At the DFT (r2SCAN) level, orthorhombic Zr3Ga [No. 51] shows a rigidity modulus of 46 GPa and a Young's modulus (Y) of 119 GPa.
At the r²SCAN+rVV10 level, monoclinic CsRbAgNbS4 [No. 15] shows an energy separation to the next conduction band at the CBM of 0.09 eV, a minimum energy spacing between the highest and second-highest valence bands near the band edge of 0.00 eV, a minimum eigenvalue of the hole effective-mass tensor of 0.91 mₑ, a m_h* along the heaviest direction of 29.02 mₑ, an abs(E_v↑ − E_v↓) of 0.00 eV and an energy separation to the next band at the valence band maximum of 0.09 eV.
At the DFT (r2SCAN) level, SrSc2AsS2 [P-3m1] shows a rigidity modulus of 54 GPa and a Young's modulus (Y) of 132 GPa.
At the DFT (r2SCAN) level, cubic Laves phase YCo2 [Fd-3m] shows a magnetic moment of 0.67 μ_B/atom. In the lab, YCo2 (amorphous) shows a saturation moment per atom of 1.07 μB (per Co atom, extrapolated to 0 K).